Simulation summary

polar Pca2₁ phase of Hf$_{0.5}$Zr$_{0.5}$O$_{2}$ with 12.5 cat.% Y and compensating vacancies on 3.12% of O sites, (111) film at 0% biaxial strain, one quasi-random Hf14Zr14Y4O62 cell, single domain, axis 1 the long one and 3 along the polarization as counted from fluorite
functional: r²SCAN+rVV10
e33 (clamped-ion): 0.50 C/m2
internal-relaxation part of the piezoelectric stress coefficient e33: -1.12 C/m2
clamped-ion elastic modulus C33: 422 GPa

polar orthorhombic (Pca2_1) ZrO$_{2}$, La on 3.12% of cation sites, Gd on 3.12% of cation sites, compensating O vacancies on 1.56% of O sites, stress-free, one quasi-random Zr30LaGdO63 cell, single domain, axis 1 the long one and 3 along the polarization as counted from fluorite
functional: r²SCAN+rVV10
e33 (clamped-ion): 0.61 C/m2
internal-relaxation part of the piezoelectric stress coefficient e33: -2.37 C/m2
clamped-ion elastic modulus C33: 408 GPa

oxygen-deficient ferroelectric o-phase Hf$_{0.5}$Zr$_{0.5}$O$_{2}$ (Pca2_1), uncompensated, O-site vacancy fraction 1.56%, (111) film at -2% biaxial strain, one quasi-random Hf16Zr16O63 cell, single domain, axis 1 the long one and 3 along the polarization as counted from fluorite
functional: r²SCAN+rVV10
e33 (clamped-ion): 0.64 C/m2
internal-relaxation part of the piezoelectric stress coefficient e33: -2.82 C/m2
clamped-ion elastic modulus C33: 450 GPa

w-AlN:In with In at 33.3% of cation sites, (0001) film at -1% biaxial strain, one quasi-random Al32In16N48 cell, single domain
functional: r²SCAN+rVV10
e33 (clamped-ion): -0.64 C/m2
internal-relaxation part of the piezoelectric stress coefficient e33: 1.79 C/m2
clamped-ion elastic modulus C33: 440 GPa

wurtzite GaN with Sc on 8.33% of the cation sites, (0001) film at 0% biaxial strain, one quasi-random Ga44Sc4N48 cell, single domain
functional: r²SCAN+rVV10
e33 (clamped-ion): -0.88 C/m2
internal-relaxation part of the piezoelectric stress coefficient e33: 1.87 C/m2
clamped-ion elastic modulus C33: 435 GPa

polar orthorhombic (Pca21) Hf0.5Zr0.5O2 with Fe on 18.8% of the cation sites and compensating vacancies on 4.69% of the O sites, stress-free, one quasi-random Hf13Zr13Fe6O61 cell, single domain, axis 1 the long one and 3 along the polarization as counted from fluorite
functional: r²SCAN+rVV10
remark: an electronic state is unsure
e33 (clamped-ion): 0.59 C/m2
internal-relaxation part of the piezoelectric stress coefficient e33: -2.11 C/m2
clamped-ion elastic modulus C33: 413 GPa

polar orthorhombic (Pca21) Hf0.5Zr0.5O2 with Ce on 6.25% of the cation sites, (001) film at +3% biaxial strain, one quasi-random Hf15Zr15Ce2O64 cell, single domain, axis 1 the long one and 3 along the polarization as counted from fluorite
functional: r²SCAN+rVV10
e33 (clamped-ion): 0.56 C/m2
internal-relaxation part of the piezoelectric stress coefficient e33: -3.21 C/m2
clamped-ion elastic modulus C33: 401 GPa

polar Pca2₁ phase of ZrO$_{2}$ with 3.12 cat.% Gd and 3.12 cat.% Nb, stress-free, one quasi-random Zr30GdNbO64 cell, single domain, axis 1 the long one and 3 along the polarization as counted from fluorite
functional: r²SCAN+rVV10
e33 (clamped-ion): 0.66 C/m2
internal-relaxation part of the piezoelectric stress coefficient e33: -2.40 C/m2
clamped-ion elastic modulus C33: 420 GPa